Relaxed structures from a DFT study of HCN adsorbed on Si-terminated TaSi2(10-12) precovered with 7.9 Si per nm²

They can include metastable forms and reference structures, such as a clean host or a free molecule. Learned potentials proposed many of the starting structures, and made any amorphous part.

A slab (CHNSi72Ta27), relaxed in rev-vdW-DF2 with the first 45 atoms held:
102
Lattice="14.3049 0 0 -4.6427 10.6756 0 0 0 25" pbc="T T F"
Si 10.787 1.638 6
Si 6.519 2.264 6.038
Si -0.298 5.197 6
Si 9.74 5.822 6.038
Si 2.923 8.755 6
Si -1.344 9.381 6.038
Si 13.721 0.529 6.488
Si 2.636 4.087 6.488
Si 5.857 7.646 6.488
Ta 8.317 0.564 6.88
Si 4.068 1.101 6.86
Ta 11.538 4.123 6.88
Si 7.289 4.66 6.86
Ta 0.454 7.681 6.88
Si 10.509 8.218 6.86
Ta 0.257 3.004 7.31
Ta 3.478 6.563 7.31
Ta 6.698 10.121 7.31
Ta 1.67 0.107 7.74
Ta 4.891 3.665 7.74
Ta 8.112 7.224 7.74
Si 9.069 3.049 7.759
Si -2.015 6.607 7.759
Si 1.205 10.166 7.759
Si 12.182 1.921 8.132
Si 1.098 5.48 8.132
Si 4.319 9.038 8.132
Si 6.761 2.045 8.581
Si 2.493 2.671 8.62
Si 9.981 5.604 8.581
Si 5.714 6.229 8.62
Si -1.103 9.162 8.581
Si 8.935 9.788 8.62
Si 9.695 0.936 9.069
Si -1.389 4.494 9.069
Si 1.831 8.053 9.069
Si 0.042 1.508 9.442
Si 3.263 5.067 9.442
Si 6.483 8.625 9.442
Ta 4.291 0.971 9.461
Ta 7.512 4.53 9.461
Ta 10.733 8.088 9.461
Ta 10.536 3.411 9.891
Ta -0.548 6.97 9.891
Ta 2.672 10.528 9.891
Ta 11.944 0.505 10.323
Si 5.057 3.448 10.314
Ta 0.854 4.055 10.346
Si 8.279 7.01 10.298
Ta 4.083 7.629 10.331
Si -2.809 10.573 10.307
Si 8.148 2.309 10.709
Si 11.383 5.855 10.698
Si 0.308 9.411 10.699
Si 2.764 2.511 11.193
Si 12.744 3.042 11.201
Si 5.979 6.05 11.157
Si 1.696 6.557 11.181
Si 9.197 9.596 11.153
Si 4.903 10.164 11.19
Si 8.893 4.861 11.625
Si -2.191 8.432 11.646
Si 5.664 1.31 11.665
Ta 0.301 1.4 12.03
Ta 6.786 8.541 12.037
Si 10.31 1.949 12.137
Ta 3.632 5.02 12.105
Si -0.785 5.573 12.149
Si 2.459 9.08 12.168
Ta 3.271 0.269 12.429
Ta 6.501 3.84 12.442
Ta 9.746 7.378 12.409
Ta 7.872 0.918 12.869
Ta 11.074 4.487 12.858
Ta 0.017 8.045 12.866
Si 12.013 0.336 12.954
Si 0.605 3.834 13.024
Si 4.215 7.54 12.957
Si 7.521 6.272 13.164
Si -3.623 9.8 13.239
Si 4.239 2.703 13.303
Si 1.987 6.609 13.631
Si 8.839 3.281 13.682
Si -2.272 6.82 13.723
Si 5.114 10.076 13.742
Si 0.945 10.392 13.726
Si 12.836 2.834 13.799
Si 1.802 1.711 14.233
Si 2.474 4.18 14.343
Si 8.312 8.917 14.283
Si 5.241 5.652 14.486
Si 13.725 0.744 14.733
Si 9.655 5.781 14.702
Si 5.968 8.025 14.712
Si -1.28 9.373 14.742
Si 6.775 2.367 14.802
Si 3.934 1.017 15.181
Si 7.352 4.693 15.207
Si 10.405 8.044 15.186
C 3.158 4.822 16.009
N 4.286 5.415 15.971
H 2.623 4.693 16.966

A slab (CHNSi72Ta27), relaxed in rev-vdW-DF2 with the first 45 atoms held:
102
Lattice="14.3049 0 0 -4.6427 10.6756 0 0 0 25" pbc="T T F"
Si 10.787 1.638 6
Si 6.519 2.264 6.038
Si -0.298 5.197 6
Si 9.74 5.822 6.038
Si 2.923 8.755 6
Si -1.344 9.381 6.038
Si 13.721 0.529 6.488
Si 2.636 4.087 6.488
Si 5.857 7.646 6.488
Ta 8.317 0.564 6.88
Si 4.068 1.101 6.86
Ta 11.538 4.123 6.88
Si 7.289 4.66 6.86
Ta 0.454 7.681 6.88
Si 10.509 8.218 6.86
Ta 0.257 3.004 7.31
Ta 3.478 6.563 7.31
Ta 6.698 10.121 7.31
Ta 1.67 0.107 7.74
Ta 4.891 3.665 7.74
Ta 8.112 7.224 7.74
Si 9.069 3.049 7.759
Si -2.015 6.607 7.759
Si 1.205 10.166 7.759
Si 12.182 1.921 8.132
Si 1.098 5.48 8.132
Si 4.319 9.038 8.132
Si 6.761 2.045 8.581
Si 2.493 2.671 8.62
Si 9.981 5.604 8.581
Si 5.714 6.229 8.62
Si -1.103 9.162 8.581
Si 8.935 9.788 8.62
Si 9.695 0.936 9.069
Si -1.389 4.494 9.069
Si 1.831 8.053 9.069
Si 0.042 1.508 9.442
Si 3.263 5.067 9.442
Si 6.483 8.625 9.442
Ta 4.291 0.971 9.461
Ta 7.512 4.53 9.461
Ta 10.733 8.088 9.461
Ta 10.536 3.411 9.891
Ta -0.548 6.97 9.891
Ta 2.672 10.528 9.891
Ta 11.938 0.495 10.333
Si 5.059 3.454 10.314
Ta 0.862 4.068 10.339
Si 8.267 7.018 10.31
Ta 4.089 7.628 10.344
Si -2.803 10.573 10.316
Si 8.178 2.291 10.68
Si 11.386 5.856 10.705
Si 0.307 9.425 10.723
Si 2.753 2.47 11.165
Si 12.762 3.055 11.195
Si 5.97 6.018 11.2
Si 1.675 6.617 11.191
Si 9.21 9.595 11.17
Si 4.901 10.162 11.23
Si 5.666 1.318 11.639
Si 8.896 4.915 11.612
Si -2.204 8.438 11.673
Ta 0.311 1.427 12.021
Ta 3.536 5 12.028
Ta 6.785 8.506 12.015
Si 10.332 1.942 12.116
Si -0.749 5.521 12.166
Si 2.479 9.07 12.167
Ta 9.698 7.379 12.445
Ta 3.284 0.267 12.469
Ta 6.512 3.767 12.477
Ta 7.884 0.912 12.846
Si 12.073 0.334 12.941
Ta 11.096 4.461 12.867
Ta 0.016 8.041 12.887
Si 0.929 3.871 12.987
Si 4.215 7.472 13.014
Si 4.189 2.723 13.24
Si 7.451 6.224 13.253
Si -3.636 9.825 13.269
Si 13.012 2.959 13.735
Si 8.885 3.308 13.686
Si 1.937 6.537 13.716
Si -2.238 6.84 13.706
Si 1.037 10.454 13.716
Si 5.345 10.383 13.981
Si 1.696 1.637 14.249
Si 4.887 5.208 14.229
Si 8.138 8.796 14.26
Si 13.671 0.803 14.743
Si 2.545 4.382 14.738
N 8.354 1.947 14.781
Si 10.06 5.902 14.813
Si 5.733 8.162 14.76
Si 6.486 2.331 14.861
Si -0.89 9.527 14.856
C 8.825 0.677 15.039
Si 3.887 1.23 15.246
Si 6.985 4.784 15.203
Si 10.313 8.267 15.192
H 8.249 0.117 15.793

A slab (CHNSi72Ta27), relaxed in rev-vdW-DF2 with the first 45 atoms held:
102
Lattice="14.3049 0 0 -4.6427 10.6756 0 0 0 25" pbc="T T F"
Si 10.787 1.638 6
Si 6.519 2.264 6.038
Si -0.298 5.197 6
Si 9.74 5.822 6.038
Si 2.923 8.755 6
Si -1.344 9.381 6.038
Si 13.721 0.529 6.488
Si 2.636 4.087 6.488
Si 5.857 7.646 6.488
Ta 8.317 0.564 6.88
Si 4.068 1.101 6.86
Ta 11.538 4.123 6.88
Si 7.289 4.66 6.86
Ta 0.454 7.681 6.88
Si 10.509 8.218 6.86
Ta 0.257 3.004 7.31
Ta 3.478 6.563 7.31
Ta 6.698 10.121 7.31
Ta 1.67 0.107 7.74
Ta 4.891 3.665 7.74
Ta 8.112 7.224 7.74
Si 9.069 3.049 7.759
Si -2.015 6.607 7.759
Si 1.205 10.166 7.759
Si 12.182 1.921 8.132
Si 1.098 5.48 8.132
Si 4.319 9.038 8.132
Si 6.761 2.045 8.581
Si 2.493 2.671 8.62
Si 9.981 5.604 8.581
Si 5.714 6.229 8.62
Si -1.103 9.162 8.581
Si 8.935 9.788 8.62
Si 9.695 0.936 9.069
Si -1.389 4.494 9.069
Si 1.831 8.053 9.069
Si 0.042 1.508 9.442
Si 3.263 5.067 9.442
Si 6.483 8.625 9.442
Ta 4.291 0.971 9.461
Ta 7.512 4.53 9.461
Ta 10.733 8.088 9.461
Ta 10.536 3.411 9.891
Ta -0.548 6.97 9.891
Ta 2.672 10.528 9.891
Ta 11.938 0.505 10.319
Si 5.069 3.452 10.312
Ta 0.858 4.07 10.324
Si 8.273 7.015 10.315
Ta 4.09 7.618 10.337
Si -2.813 10.568 10.314
Si 8.166 2.295 10.71
Si 11.385 5.862 10.697
Si 0.3 9.42 10.71
Si 2.737 2.474 11.124
Si 12.771 3.046 11.181
Si 5.982 6.02 11.194
Si 1.679 6.615 11.182
Si 9.207 9.608 11.174
Si 4.906 10.154 11.188
Si 8.895 4.911 11.617
Si 5.662 1.3 11.656
Si -2.209 8.44 11.668
Ta 0.326 1.432 12.021
Ta 3.545 5.003 12.018
Si 10.337 1.963 12.116
Ta 6.769 8.52 12.05
Si -0.752 5.519 12.159
Si 2.473 9.095 12.169
Ta 9.704 7.384 12.447
Ta 3.266 0.281 12.458
Ta 6.517 3.768 12.486
Ta 11.113 4.461 12.839
Ta 7.884 0.962 12.941
Ta 0.015 8.034 12.856
Si 12.022 0.335 12.95
Si 0.925 3.903 12.959
Si 4.169 7.486 12.999
Si 4.112 2.742 13.172
Si 7.458 6.239 13.281
Si -3.653 9.859 13.285
Si 12.999 2.908 13.715
Si 8.916 3.358 13.729
Si 1.908 6.503 13.71
Si -2.248 6.836 13.701
Si 5.195 10.091 13.693
Si 0.94 10.384 13.7
Si 4.928 5.349 14.249
Si 1.81 1.782 14.335
Si 8.252 8.881 14.291
Si 13.737 0.764 14.687
Si 6.148 2.293 14.651
Si 2.619 4.338 14.703
Si 10.057 5.852 14.789
Si 5.809 8.022 14.754
Si -1.109 9.394 14.794
N 8.879 2 14.858
Si 4.024 1.026 15.225
C 7.735 1.445 15.248
Si 7.017 4.719 15.173
Si 10.411 8.176 15.212
H 7.72 0.65 16.008

A slab (CHNSi72Ta27), relaxed in rev-vdW-DF2 with the first 45 atoms held:
102
Lattice="14.3049 0 0 -4.6427 10.6756 0 0 0 25" pbc="T T F"
Si 10.787 1.638 6
Si 6.519 2.264 6.038
Si -0.298 5.197 6
Si 9.74 5.822 6.038
Si 2.923 8.755 6
Si -1.344 9.381 6.038
Si 13.721 0.529 6.488
Si 2.636 4.087 6.488
Si 5.857 7.646 6.488
Ta 8.317 0.564 6.88
Si 4.068 1.101 6.86
Ta 11.538 4.123 6.88
Si 7.289 4.66 6.86
Ta 0.454 7.681 6.88
Si 10.509 8.218 6.86
Ta 0.257 3.004 7.31
Ta 3.478 6.563 7.31
Ta 6.698 10.121 7.31
Ta 1.67 0.107 7.74
Ta 4.891 3.665 7.74
Ta 8.112 7.224 7.74
Si 9.069 3.049 7.759
Si -2.015 6.607 7.759
Si 1.205 10.166 7.759
Si 12.182 1.921 8.132
Si 1.098 5.48 8.132
Si 4.319 9.038 8.132
Si 6.761 2.045 8.581
Si 2.493 2.671 8.62
Si 9.981 5.604 8.581
Si 5.714 6.229 8.62
Si -1.103 9.162 8.581
Si 8.935 9.788 8.62
Si 9.695 0.936 9.069
Si -1.389 4.494 9.069
Si 1.831 8.053 9.069
Si 0.042 1.508 9.442
Si 3.263 5.067 9.442
Si 6.483 8.625 9.442
Ta 4.291 0.971 9.461
Ta 7.512 4.53 9.461
Ta 10.733 8.088 9.461
Ta 10.536 3.411 9.891
Ta -0.548 6.97 9.891
Ta 2.672 10.528 9.891
Ta 11.947 0.513 10.329
Si 5.054 3.457 10.306
Ta 0.86 4.064 10.324
Si 8.278 7.005 10.315
Si -2.805 10.569 10.299
Ta 4.076 7.615 10.353
Si 8.171 2.293 10.698
Si 11.37 5.865 10.71
Si 0.297 9.413 10.697
Si 2.758 2.483 11.154
Si 12.767 3.046 11.189
Si 5.984 6.066 11.189
Si 1.661 6.601 11.205
Si 9.207 9.612 11.151
Si 4.915 10.112 11.174
Si 5.668 1.315 11.647
Si -2.194 8.419 11.63
Si 8.888 4.866 11.662
Ta 0.349 1.427 12.036
Ta 3.528 4.965 12.032
Si -0.775 5.509 12.14
Ta 6.853 8.579 12.104
Si 2.434 9.135 12.147
Si 10.322 1.963 12.171
Ta 3.301 0.264 12.411
Ta 6.49 3.823 12.428
Ta 9.716 7.402 12.45
Si 12.08 0.424 12.95
Ta 7.876 0.928 12.864
Ta 11.093 4.475 12.869
Ta -0.011 8.046 12.859
Si 0.932 3.899 12.955
Si 3.809 7.405 13.05
Si 4.237 2.684 13.243
Si -3.575 9.836 13.176
Si 7.452 6.242 13.291
Si 5.201 10.181 13.61
Si 12.985 2.959 13.736
Si 8.807 3.277 13.725
Si -2.251 6.843 13.694
Si 0.945 10.38 13.72
Si 1.743 6.386 13.811
Si 5.04 5.277 14.24
Si 1.863 1.803 14.282
Si 5.706 7.701 14.342
Si 8.425 9.144 14.383
Si 13.81 0.876 14.709
Si 6.602 2.257 14.747
Si 2.651 4.304 14.736
Si -1.43 9.333 14.701
Si 9.991 5.915 14.806
Si 3.951 0.924 15.184
Si 7.164 4.574 15.19
Si 10.566 8.243 15.22
N 6.212 8.214 15.965
C 7.345 8.813 15.97
H 7.773 9.144 16.936

A slab (CHNSi72Ta27), relaxed in rev-vdW-DF2 with the first 45 atoms held:
102
Lattice="14.3049 0 0 -4.6427 10.6756 0 0 0 25" pbc="T T F"
Si 10.787 1.638 6
Si 6.519 2.264 6.038
Si -0.298 5.197 6
Si 9.74 5.822 6.038
Si 2.923 8.755 6
Si -1.344 9.381 6.038
Si 13.721 0.529 6.488
Si 2.636 4.087 6.488
Si 5.857 7.646 6.488
Ta 8.317 0.564 6.88
Si 4.068 1.101 6.86
Ta 11.538 4.123 6.88
Si 7.289 4.66 6.86
Ta 0.454 7.681 6.88
Si 10.509 8.218 6.86
Ta 0.257 3.004 7.31
Ta 3.478 6.563 7.31
Ta 6.698 10.121 7.31
Ta 1.67 0.107 7.74
Ta 4.891 3.665 7.74
Ta 8.112 7.224 7.74
Si 9.069 3.049 7.759
Si -2.015 6.607 7.759
Si 1.205 10.166 7.759
Si 12.182 1.921 8.132
Si 1.098 5.48 8.132
Si 4.319 9.038 8.132
Si 6.761 2.045 8.581
Si 2.493 2.671 8.62
Si 9.981 5.604 8.581
Si 5.714 6.229 8.62
Si -1.103 9.162 8.581
Si 8.935 9.788 8.62
Si 9.695 0.936 9.069
Si -1.389 4.494 9.069
Si 1.831 8.053 9.069
Si 0.042 1.508 9.442
Si 3.263 5.067 9.442
Si 6.483 8.625 9.442
Ta 4.291 0.971 9.461
Ta 7.512 4.53 9.461
Ta 10.733 8.088 9.461
Ta 10.536 3.411 9.891
Ta -0.548 6.97 9.891
Ta 2.672 10.528 9.891
Ta 11.952 0.521 10.338
Si 5.056 3.446 10.322
Ta 0.86 4.072 10.313
Si 8.275 7.009 10.308
Ta 4.082 7.633 10.32
Si -2.81 10.575 10.315
Si 8.177 2.289 10.719
Si 11.389 5.857 10.699
Si 0.306 9.42 10.707
Si 2.744 2.464 11.147
Si 5.932 6.023 11.14
Si 12.766 3.052 11.204
Si 1.677 6.613 11.178
Si 9.179 9.596 11.196
Si 4.902 10.184 11.18
Si 5.67 1.299 11.645
Si 8.902 4.827 11.675
Si -2.186 8.454 11.651
Ta 0.325 1.43 12.044
Ta 3.509 4.968 12.022
Ta 6.715 8.564 12.056
Si 10.361 1.952 12.196
Si -0.737 5.513 12.152
Si 2.48 9.054 12.15
Ta 9.768 7.341 12.39
Ta 3.284 0.262 12.456
Ta 6.507 3.829 12.481
Ta 7.877 0.9 12.874
Si 0.956 3.911 12.932
Ta 11.108 4.509 12.893
Si 4.173 7.41 12.941
Ta 0.024 8.023 12.857
Si 12.073 0.348 13.011
Si 7.427 6.321 13.12
Si 4.217 2.705 13.215
Si -3.636 9.832 13.25
Si -1.272 2.991 13.746
Si 1.902 6.481 13.705
Si -2.229 6.84 13.675
Si 5.174 10.088 13.724
Si 0.981 10.352 13.668
Si 8.87 3.195 13.772
Si 4.943 5.212 14.242
Si 1.795 1.771 14.318
Si 8.229 8.505 14.281
Si 6.415 2.039 14.741
Si 2.618 4.339 14.733
Si 9.865 5.872 14.746
Si 13.682 0.903 14.762
Si 5.599 7.806 14.844
Si -1.039 9.418 14.83
N 7.339 6.925 14.888
Si 7.22 4.208 15.12
Si 10.448 8.273 15.118
Si 3.999 1.08 15.197
C 7.989 5.894 15.669
H 8.047 6.091 16.751

A slab (Si72Ta27), relaxed in rev-vdW-DF2 with the first 45 atoms held:
99
Lattice="14.3049 0 0 -4.6427 10.6756 0 0 0 25" pbc="T T F"
Si 10.787 1.638 6
Si 6.519 2.264 6.038
Si -0.298 5.197 6
Si 9.74 5.822 6.038
Si 2.923 8.755 6
Si -1.344 9.381 6.038
Si 13.721 0.529 6.488
Si 2.636 4.087 6.488
Si 5.857 7.646 6.488
Ta 8.317 0.564 6.88
Si 4.068 1.101 6.86
Ta 11.538 4.123 6.88
Si 7.289 4.66 6.86
Ta 0.454 7.681 6.88
Si 10.509 8.218 6.86
Ta 0.257 3.004 7.31
Ta 3.478 6.563 7.31
Ta 6.698 10.121 7.31
Ta 1.67 0.107 7.74
Ta 4.891 3.665 7.74
Ta 8.112 7.224 7.74
Si 9.069 3.049 7.759
Si -2.015 6.607 7.759
Si 1.205 10.166 7.759
Si 12.182 1.921 8.132
Si 1.098 5.48 8.132
Si 4.319 9.038 8.132
Si 6.761 2.045 8.581
Si 2.493 2.671 8.62
Si 9.981 5.604 8.581
Si 5.714 6.229 8.62
Si -1.103 9.162 8.581
Si 8.935 9.788 8.62
Si 9.695 0.936 9.069
Si -1.389 4.494 9.069
Si 1.831 8.053 9.069
Si 0.042 1.508 9.442
Si 3.263 5.067 9.442
Si 6.483 8.625 9.442
Ta 4.291 0.971 9.461
Ta 7.512 4.53 9.461
Ta 10.733 8.088 9.461
Ta 10.536 3.411 9.891
Ta -0.548 6.97 9.891
Ta 2.672 10.528 9.891
Ta 11.946 0.504 10.325
Si 5.058 3.451 10.306
Ta 0.862 4.062 10.325
Si 8.278 7.01 10.306
Ta 4.083 7.621 10.325
Si -2.807 10.568 10.305
Si 8.16 2.299 10.705
Si 11.381 5.857 10.705
Si 0.297 9.416 10.704
Si 2.764 2.491 11.164
Si 12.767 3.042 11.19
Si 5.985 6.05 11.165
Si 1.683 6.6 11.191
Si 9.205 9.608 11.163
Si 4.904 10.158 11.191
Si 5.66 1.314 11.66
Si 8.881 4.874 11.66
Si -2.203 8.432 11.659
Ta 0.341 1.431 12.04
Ta 3.562 4.989 12.041
Ta 6.783 8.548 12.041
Si 10.323 1.957 12.158
Si -0.761 5.516 12.158
Si 2.46 9.074 12.158
Ta 3.267 0.268 12.432
Ta 6.488 3.827 12.432
Ta 9.709 7.386 12.434
Ta 7.876 0.911 12.862
Ta 11.097 4.469 12.862
Ta 0.012 8.029 12.862
Si 12.014 0.362 12.968
Si 0.931 3.92 12.968
Si 4.151 7.478 12.969
Si 4.222 2.715 13.267
Si 7.442 6.274 13.268
Si -3.642 9.833 13.265
Si 12.996 2.938 13.722
Si 8.814 3.271 13.703
Si 1.912 6.5 13.722
Si -2.268 6.831 13.701
Si 5.133 10.057 13.722
Si 0.949 10.388 13.704
Si 1.839 1.799 14.279
Si 5.058 5.355 14.278
Si 8.282 8.918 14.281
Si 13.728 0.79 14.698
Si 2.642 4.351 14.7
Si 5.864 7.908 14.699
Si -1.215 9.395 14.749
Si 6.659 2.281 14.751
Si 9.892 5.842 14.755
Si 3.967 1.027 15.193
Si 7.186 4.59 15.193
Si 10.412 8.15 15.195
